Calculated properties

Formula & Case & Method & Remark & Result \\
\hline
•C≡Si3 defect near the interface of SiO2 on polar-face 4H-SiC in model 3 & 0.8 Å into the 4H-SiC from interface 2, the C face, (000-1), of 4H-SiC against SiO2, total charge 0, reaction: C-H → bare C + H in a nearby bond & RPBE + transition-state theory with a kT/h prefactor & one path at one site in one model; the bonds that change differ from those named; the same calculation in HSE06 missed its lab check & log10 of the zero-point-energy-corrected forward reaction frequency in Hz (s⁻¹) at 125 °C -28.5; log10 of the zero-point-energy-corrected forward reaction frequency in Hz (s⁻¹) at 400 °C -11.4; base-10 logarithm of the reverse rate constant (s⁻¹) including zero-point energy at 125 °C 10.9; base-10 logarithm of the reverse rate constant (s⁻¹) including zero-point energy at 400 °C 11.9 \\
Si(001) surface covered with Si4O5N2 & Si dangling bond (backed by three Si, a centre of the Pb family) near the interface, 0.9 Å into the Si from interface 1, total charge 0, reaction: Si-H → bare Si + H in a nearby bond & RPBE + transition-state theory with a kT/h prefactor & one path at one site in one model; the same calculation in HSE06 missed its lab check & log10 of the zero-point-energy-corrected forward reaction frequency in Hz (s⁻¹) at 125 °C -15.8; log10 of the zero-point-energy-corrected forward reaction frequency in Hz (s⁻¹) at 400 °C -3.8; base-10 logarithm of the reverse rate constant (s⁻¹) including zero-point energy at 125 °C 7.6; base-10 logarithm of the reverse rate constant (s⁻¹) including zero-point energy at 400 °C 10.0 \\
V_O defect in the interface region of a-SiO2 on a-InGaZnO4, interface model 2 & 3.4 Å into the amorphous InGaZnO4 from interface 2, total charge +1, reaction: H in the O vacancy → the vacancy + H on a nearby anion & HISS + transition-state theory with a kT/h prefactor & one path at one site in one model; an end point may not be fully relaxed; not checked against measurements & log10 of the zero-point-energy-corrected forward reaction frequency in Hz (s⁻¹) at 125 °C -7.2; log10 of the zero-point-energy-corrected forward reaction frequency in Hz (s⁻¹) at 400 °C 1.2; base-10 logarithm of the reverse rate constant (s⁻¹) including zero-point energy at 125 °C -3.4; base-10 logarithm of the reverse rate constant (s⁻¹) including zero-point energy at 400 °C 3.5 \\
regular In-O bond near the interface between a-Al2O3 and the bixbyite-structure In2O3(001) beneath it & 0.3 Å into the amorphous Al2O3 from interface 1, total charge 0, reaction: In-O + H2 → In-H + H-O & r2SCAN+rVV10 + transition-state theory with a kT/h prefactor & one path at one site in one model; the bonds that change differ from those named; not checked against measurements & log10 of the zero-point-energy-corrected forward reaction frequency in Hz (s⁻¹) at 125 °C 10.7; log10 of the zero-point-energy-corrected forward reaction frequency in Hz (s⁻¹) at 400 °C 11.8 \\
Ge DB backed by three Ge atoms near the Ge(001)/GeO2 interface & 0.9 Å into the Ge from interface 1, total charge +1, reaction: Ge-H + H on an anion → bare Ge + H2 & r2SCAN + transition-state theory with a kT/h prefactor & one path at one site in one model; a lower spin state wasn't relaxed; not checked against measurements & log10 of the zero-point-energy-corrected forward reaction frequency in Hz (s⁻¹) at 125 °C -1.0; log10 of the zero-point-energy-corrected forward reaction frequency in Hz (s⁻¹) at 400 °C 4.9 \\
Si_3≡Si• near SiO2 on Si0.75Ge0.25(001) strained to the Si lattice & 0.8 Å into the Si0.75Ge0.25 from interface 2, total charge +1, reaction: Si-H + H in a bond of the channel → bare Si + H2 & HISS + transition-state theory with a kT/h prefactor & one path at one site in one model; the H2 is bound to the site; the reactants have a lower arrangement; the same calculation in HSE06 missed its lab check & log10 of the zero-point-energy-corrected forward reaction frequency in Hz (s⁻¹) at 125 °C 1.1; log10 of the zero-point-energy-corrected forward reaction frequency in Hz (s⁻¹) at 400 °C 6.2 \\
oxygen vacancy near the a-HfO2/a-In2O3 interface & 2.4 Å into the amorphous In2O3 from interface 1, total charge +1, reaction: H in the O vacancy → the vacancy + H on a nearby anion & HISS + transition-state theory with a kT/h prefactor & one path at one site in one model; an end point may not be fully relaxed; may include a change elsewhere in the stack; not checked against measurements & log10 of the zero-point-energy-corrected forward reaction frequency in Hz (s⁻¹) at 125 °C -6.1; log10 of the zero-point-energy-corrected forward reaction frequency in Hz (s⁻¹) at 400 °C 1.9 \\
a regular Al-Sn bond near the interface of amorphous Al2O3 on SnO(001) & 0.7 Å into the SnO from interface 1, total charge 0, reaction: Al-Sn + H2 → Al-H + H-Sn & RPBE + transition-state theory with a kT/h prefactor & one path at one site in one model; the reactants have a lower arrangement; not checked against measurements & log10 of the zero-point-energy-corrected forward reaction frequency in Hz (s⁻¹) at 125 °C -22.0; log10 of the zero-point-energy-corrected forward reaction frequency in Hz (s⁻¹) at 400 °C -7.5 \\
N vacancy in the near-interface region of Si3N4 on polar-face GaN & 1.4 Å into the GaN from interface 1, the Ga face, (0001), of GaN against Si3N4, total charge +2, reaction: H in the N vacancy → the vacancy + H on a nearby anion & HISS + transition-state theory with a kT/h prefactor & one path at one site in one model; not checked against measurements & log10 of the zero-point-energy-corrected forward reaction frequency in Hz (s⁻¹) at 125 °C -20.3; log10 of the zero-point-energy-corrected forward reaction frequency in Hz (s⁻¹) at 400 °C -6.5; base-10 logarithm of the reverse rate constant (s⁻¹) including zero-point energy at 125 °C -5.0; base-10 logarithm of the reverse rate constant (s⁻¹) including zero-point energy at 400 °C 2.5 \\
regular Al-O bond near the interface of Al2O3 on As-terminated In0.5Ga0.5As(001) & 1.0 Å into the amorphous Al2O3 from interface 1, the upper As-terminated (001) face of In0.5Ga0.5As against Al2O3, total charge 0, reaction: Al-O + H2 → Al-H + H-O & r2SCAN + transition-state theory with a kT/h prefactor & one path at one site in one model; the bonds that change differ from those named; not checked against measurements & log10 of the zero-point-energy-corrected forward reaction frequency in Hz (s⁻¹) at 125 °C -15.6; log10 of the zero-point-energy-corrected forward reaction frequency in Hz (s⁻¹) at 400 °C -3.7; base-10 logarithm of the reverse rate constant (s⁻¹) including zero-point energy at 125 °C 10.6; base-10 logarithm of the reverse rate constant (s⁻¹) including zero-point energy at 400 °C 11.7 \\
a Si dangling bond (backed by two Si and one O) near the interface of HfO2/SiO2 on Si(001) (model 2) & 0.5 Å into the Si from interface 4, the lower (001) face of Si against SiO2, total charge 0, reaction: Si• + H2 → Si-H + H & LC-ωPBE + transition-state theory with a kT/h prefactor & one path at one site in one model; the released atom ends up bonded, not free; the same calculation in HSE06 missed its lab check & log10 of the zero-point-energy-corrected forward reaction frequency in Hz (s⁻¹) at 125 °C -1.0; log10 of the zero-point-energy-corrected forward reaction frequency in Hz (s⁻¹) at 400 °C 4.9; base-10 logarithm of the reverse rate constant (s⁻¹) including zero-point energy at 125 °C -3.7; base-10 logarithm of the reverse rate constant (s⁻¹) including zero-point energy at 400 °C 3.3 \\
O vacancy close to the o-Hf0.5Zr0.5O2(100)/a-SiO2 heterointerface & 1.8 Å into the orthorhombic Hf0.5Zr0.5O2 from interface 1, total charge 0, reaction: the O vacancy + H2 → 2 H on its cations & HISS + transition-state theory with a kT/h prefactor & one path at one site in one model; an end point may not be fully relaxed; more than one step, with one saddle converged; not checked against measurements & log10 of the zero-point-energy-corrected forward reaction frequency in Hz (s⁻¹) at 125 °C 5.7; log10 of the zero-point-energy-corrected forward reaction frequency in Hz (s⁻¹) at 400 °C 8.9 \\
(Si2Al)≡N• dangling bond near the Si3N4/polar Al0.25Ga0.75N interfaces & 1.2 Å into the amorphous Si3N4 from interface 1, the metal face, (0001), of Al0.25Ga0.75N against Si3N4, total charge 0, reaction: N-H + H′2 → N-H′ + HH′ & HISS + transition-state theory with a kT/h prefactor & one path at one site in one model; an end point may not be fully relaxed; more than one step, with one saddle converged; not checked against measurements & log10 of the zero-point-energy-corrected forward reaction frequency in Hz (s⁻¹) at 125 °C -2.1; log10 of the zero-point-energy-corrected forward reaction frequency in Hz (s⁻¹) at 400 °C 4.3 \\
oxygen vacancy near the a-Al2O3/a-InGaZnO4 interface & 1.5 Å into the amorphous InGaZnO4 from interface 1, total charge +1, reaction: H in the O vacancy → the vacancy + H on a nearby anion & r2SCAN + transition-state theory with a kT/h prefactor & one path at one site in one model; not checked against measurements & log10 of the zero-point-energy-corrected forward reaction frequency in Hz (s⁻¹) at 125 °C -4.3; log10 of the zero-point-energy-corrected forward reaction frequency in Hz (s⁻¹) at 400 °C 3.0; base-10 logarithm of the reverse rate constant (s⁻¹) including zero-point energy at 125 °C 2.1; base-10 logarithm of the reverse rate constant (s⁻¹) including zero-point energy at 400 °C 6.8 \\
Ge_2O≡Ge dangling bond near the Ge(001)/Al2O3 interface & 0.9 Å into the Ge from interface 1, the upper (001) face of Ge against Al2O3, total charge +1, reaction: Ge-H + H on an anion → bare Ge + H2 & HSE06 + transition-state theory with a kT/h prefactor & one path at one site in one model; the bonds that change differ from those named; not checked against measurements & log10 of the zero-point-energy-corrected forward reaction frequency in Hz (s⁻¹) at 125 °C -8.0; log10 of the zero-point-energy-corrected forward reaction frequency in Hz (s⁻¹) at 400 °C 0.8 \\
regular Al-O bond near the interface of Al2O3 on GaN(0001) & 1.6 Å into the amorphous Al2O3 from interface 1, the Ga face, (0001), of GaN against Al2O3, total charge 0, reaction: Al-O + H2O → Al-OH + H-O & HISS + transition-state theory with a kT/h prefactor & one path at one site in one model; the bonds that change differ from those named; more than one step, with one saddle converged; not checked against measurements & log10 of the zero-point-energy-corrected forward reaction frequency in Hz (s⁻¹) at 125 °C 0.5; log10 of the zero-point-energy-corrected forward reaction frequency in Hz (s⁻¹) at 400 °C 5.8; base-10 logarithm of the reverse rate constant (s⁻¹) including zero-point energy at 125 °C 6.4; base-10 logarithm of the reverse rate constant (s⁻¹) including zero-point energy at 400 °C 9.3 \\
O-vacancy center near the dielectric/semiconductor interface of HfO2/SiO2/s-Si0.5Ge0.5(001) (strained to Si) & 0.3 Å into the Si0.5Ge0.5 from interface 1, the upper (001) face of Si0.5Ge0.5 against SiO2, total charge 0, reaction: Si-Si + H2 → Si-H + H-Si & r2SCAN+rVV10 + transition-state theory with a kT/h prefactor & one path at one site in one model; not checked against measurements & log10 of the zero-point-energy-corrected forward reaction frequency in Hz (s⁻¹) at 125 °C -16.5; log10 of the zero-point-energy-corrected forward reaction frequency in Hz (s⁻¹) at 400 °C -4.3; base-10 logarithm of the reverse rate constant (s⁻¹) including zero-point energy at 125 °C -4.6; base-10 logarithm of the reverse rate constant (s⁻¹) including zero-point energy at 400 °C 2.8 \\
regular Si-N bond near the interface of Si2N2O on Si(001) & 2.2 Å into the amorphous Si2N2O from interface 1, total charge 0, reaction: Si-N + H2 → Si-H + H-N & RPBE + transition-state theory with a kT/h prefactor & one path at one site in one model; not checked against measurements & log10 of the zero-point-energy-corrected forward reaction frequency in Hz (s⁻¹) at 125 °C 0.8; log10 of the zero-point-energy-corrected forward reaction frequency in Hz (s⁻¹) at 400 °C 6.0; base-10 logarithm of the reverse rate constant (s⁻¹) including zero-point energy at 125 °C -4.6; base-10 logarithm of the reverse rate constant (s⁻¹) including zero-point energy at 400 °C 2.8 \\
oxygen vacancy near the a-Al2O3/a-In3GaZn2O8 interface & 0.4 Å into the amorphous Al2O3 from interface 2, total charge +1, reaction: H in the O vacancy → the vacancy + H on a nearby anion & r2SCAN + transition-state theory with a kT/h prefactor & one path at one site in one model; not checked against measurements & log10 of the zero-point-energy-corrected forward reaction frequency in Hz (s⁻¹) at 125 °C -7.4; log10 of the zero-point-energy-corrected forward reaction frequency in Hz (s⁻¹) at 400 °C 1.1 \\
oxygen atom at a regular site near the amorphous HfO2/amorphous InGaZn4O7 interface & 1.0 Å into the amorphous HfO2 from interface 1, total charge +1, reaction: O-H → H on another O, sought towards the channel's middle & HISS + transition-state theory with a kT/h prefactor & one path at one site in one model; not checked against measurements & log10 of the zero-point-energy-corrected forward reaction frequency in Hz (s⁻¹) at 125 °C 10.1; log10 of the zero-point-energy-corrected forward reaction frequency in Hz (s⁻¹) at 400 °C 11.5; base-10 logarithm of the reverse rate constant (s⁻¹) including zero-point energy at 125 °C 9.2; base-10 logarithm of the reverse rate constant (s⁻¹) including zero-point energy at 400 °C 10.9 \\
near-interface Si dangling bond (back bonds: 2 Si, 1 O) in a Hf0.5Zr0.5O2/SiO2/Si(001) stack & 0.6 Å into the Si from interface 1, the upper (001) face of Si against SiO2, total charge 0, reaction: Si• + H2 → Si-H + H & LC-ωPBE + transition-state theory with a kT/h prefactor & one path at one site in one model; the released atom ends up bonded, not free; the same calculation in HSE06 missed its lab check & log10 of the zero-point-energy-corrected forward reaction frequency in Hz (s⁻¹) at 125 °C 0.4; log10 of the zero-point-energy-corrected forward reaction frequency in Hz (s⁻¹) at 400 °C 5.7; base-10 logarithm of the reverse rate constant (s⁻¹) including zero-point energy at 125 °C 3.4; base-10 logarithm of the reverse rate constant (s⁻¹) including zero-point energy at 400 °C 7.5 \\
O vacancy near the Al2O3/As-terminated GaAs(001) interface & 1.8 Å into the amorphous Al2O3 from interface 1, the upper As-terminated (001) face of GaAs against Al2O3, total charge +1, reaction: H in the O vacancy → the vacancy + H on a nearby anion & HISS + transition-state theory with a kT/h prefactor & one path at one site in one model; not checked against measurements & log10 of the zero-point-energy-corrected forward reaction frequency in Hz (s⁻¹) at 125 °C -15.2; log10 of the zero-point-energy-corrected forward reaction frequency in Hz (s⁻¹) at 400 °C -3.5; base-10 logarithm of the reverse rate constant (s⁻¹) including zero-point energy at 125 °C 1.3; base-10 logarithm of the reverse rate constant (s⁻¹) including zero-point energy at 400 °C 6.3 \\
Si(001) surface covered with SiO2 & Si dangling bond (backed by three Si, a centre of the Pb family) near the interface, 0.9 Å into the Si from interface 1, total charge +1, reaction: Si-H + H on an anion → bare Si + H2 & HISS + transition-state theory with a kT/h prefactor & one path at one site in one model; the H2 is bound to the site; may include a change elsewhere in the stack; the reactants have a lower arrangement; the same calculation in HSE06 missed its lab check & log10 of the zero-point-energy-corrected forward reaction frequency in Hz (s⁻¹) at 125 °C 0.6; log10 of the zero-point-energy-corrected forward reaction frequency in Hz (s⁻¹) at 400 °C 5.9 \\
oxygen vacancy near the a-Al2O3/a-InGaZn4O7 interface & 0.2 Å into the amorphous Al2O3 from interface 1, total charge +1, reaction: H in the O vacancy → the vacancy + H on a nearby anion & r2SCAN + transition-state theory with a kT/h prefactor & one path at one site in one model; may include a change elsewhere in the stack; not checked against measurements & log10 of the zero-point-energy-corrected forward reaction frequency in Hz (s⁻¹) at 125 °C -1.7; log10 of the zero-point-energy-corrected forward reaction frequency in Hz (s⁻¹) at 400 °C 4.5; base-10 logarithm of the reverse rate constant (s⁻¹) including zero-point energy at 125 °C -0.2; base-10 logarithm of the reverse rate constant (s⁻¹) including zero-point energy at 400 °C 5.4 \\
Si dangling bond bonded to two Si atoms and one Ge atom near the interface of a HfO2/SiO2 gate stack on strained Si0.75Ge0.25(001), Si0.75Ge0.25 at the in-plane lattice constant of Si & 0.4 Å into the Si0.75Ge0.25 from interface 1, the upper (001) face of Si0.75Ge0.25 against SiO2, total charge +1, reaction: Si-H + H on an anion → bare Si + H2 & HSE06 + transition-state theory with a kT/h prefactor & one path at one site in one model; the reactants have a lower arrangement; this method missed its lab check & log10 of the zero-point-energy-corrected forward reaction frequency in Hz (s⁻¹) at 125 °C 0.4; log10 of the zero-point-energy-corrected forward reaction frequency in Hz (s⁻¹) at 400 °C 5.7 \\
oxygen atom at a regular site near the amorphous Al2O3/amorphous InGa3Zn2O8 interface & 1.9 Å into the amorphous Al2O3 from interface 2, total charge +1, reaction: O-H → H on another O, sought towards the channel's middle & HISS + transition-state theory with a kT/h prefactor & one path at one site in one model; not checked against measurements & log10 of the zero-point-energy-corrected forward reaction frequency in Hz (s⁻¹) at 125 °C 6.6; log10 of the zero-point-energy-corrected forward reaction frequency in Hz (s⁻¹) at 400 °C 9.4 \\
oxygen vacancy near the a-Al2O3/a-SiO2 interface & 0.9 Å into the amorphous SiO2 from interface 1, total charge 0, reaction: Si-Si + H2 → Si-H + H-Si & RPBE + transition-state theory with a kT/h prefactor & one path at one site in one model; not checked against measurements & log10 of the zero-point-energy-corrected forward reaction frequency in Hz (s⁻¹) at 125 °C -21.6; log10 of the zero-point-energy-corrected forward reaction frequency in Hz (s⁻¹) at 400 °C -7.3; base-10 logarithm of the reverse rate constant (s⁻¹) including zero-point energy at 125 °C -6.8; base-10 logarithm of the reverse rate constant (s⁻¹) including zero-point energy at 400 °C 1.5 \\
a regular O atom near the interface of amorphous HfO2 on amorphous In3GaZn2O8 & 1.2 Å into the amorphous HfO2 from interface 2, total charge +1, reaction: O-H → H on another O, sought towards the channel's middle & HISS + transition-state theory with a kT/h prefactor & one path at one site in one model; not checked against measurements & log10 of the zero-point-energy-corrected forward reaction frequency in Hz (s⁻¹) at 125 °C 10.1; log10 of the zero-point-energy-corrected forward reaction frequency in Hz (s⁻¹) at 400 °C 11.5 \\
an S vacancy near the interface of h-BN on monolayer MoS2 & 1.5 Å into the monolayer MoS2 from interface 1, total charge 0, reaction: the S vacancy + H2 → 2 H on its cations & r2SCAN+rVV10 + transition-state theory with a kT/h prefactor & one path at one site in one model; may include a change elsewhere in the stack; a lower spin state wasn't relaxed; not checked against measurements & log10 of the zero-point-energy-corrected forward reaction frequency in Hz (s⁻¹) at 125 °C 8.0; log10 of the zero-point-energy-corrected forward reaction frequency in Hz (s⁻¹) at 400 °C 10.2; base-10 logarithm of the reverse rate constant (s⁻¹) including zero-point energy at 125 °C 1.0; base-10 logarithm of the reverse rate constant (s⁻¹) including zero-point energy at 400 °C 6.1 \\
dangling bond of N3≡Ga• type near the SiO2 interface with both polar faces of GaN & 0.7 Å into the GaN from interface 1, the Ga face, (0001), of GaN against SiO2, total charge 0, reaction: Ga• + H2 → Ga-H + H & LC-ωPBE + transition-state theory with a kT/h prefactor & one path at one site in one model; the released atom ends up bonded, not free; an end point may not be fully relaxed; not checked against measurements & log10 of the zero-point-energy-corrected forward reaction frequency in Hz (s⁻¹) at 125 °C 2.8; log10 of the zero-point-energy-corrected forward reaction frequency in Hz (s⁻¹) at 400 °C 7.2; base-10 logarithm of the reverse rate constant (s⁻¹) including zero-point energy at 125 °C 8.7; base-10 logarithm of the reverse rate constant (s⁻¹) including zero-point energy at 400 °C 10.6 \\
a regular Hf-O bond near the interface of amorphous HfO2 on amorphous InGa3Zn2O8 & 3.0 Å into the amorphous HfO2 from interface 1, total charge 0, reaction: Hf-O + H2O → Hf-OH + H-O & RPBE + transition-state theory with a kT/h prefactor & one path at one site in one model; a route with other bond changes is lower; may include a change elsewhere in the stack; the reactants have a lower arrangement; not checked against measurements & log10 of the zero-point-energy-corrected forward reaction frequency in Hz (s⁻¹) at 125 °C -3.2; log10 of the zero-point-energy-corrected forward reaction frequency in Hz (s⁻¹) at 400 °C 3.6 \\
regular Si-O bond near the interface of monoclinic HfO2(001) on amorphous SiO2 & 0.6 Å into the amorphous SiO2 from interface 1, total charge 0, reaction: Si-O + H2 → Si-H + H-O & HSE06 + transition-state theory with a kT/h prefactor & one path at one site in one model; the bonds that change differ from those named; may include a change elsewhere in the stack; more than one step, with one saddle converged; not checked against measurements & log10 of the zero-point-energy-corrected forward reaction frequency in Hz (s⁻¹) at 125 °C -18.9; log10 of the zero-point-energy-corrected forward reaction frequency in Hz (s⁻¹) at 400 °C -5.7; base-10 logarithm of the reverse rate constant (s⁻¹) including zero-point energy at 125 °C -2.8; base-10 logarithm of the reverse rate constant (s⁻¹) including zero-point energy at 400 °C 3.9 \\